DFT results

## reaction MoO2Br2* + Si* → MoO2Br* + SiBr* on Mo/Si-terminated tetragonal MoSi2(110)
rev-vdW-DF2 results
Mo-Br distance in the transition state (breaking bond): 3.56 Å
Br-Si distance in the transition state (forming bond): 2.87 Å
magnitude of the transition state's imaginary frequency (rigid slab): 63 cm-1
net Bader charge on the adsorbate in the transition state: -1.41 e
zero-point correction to the forward barrier: -0.04 eV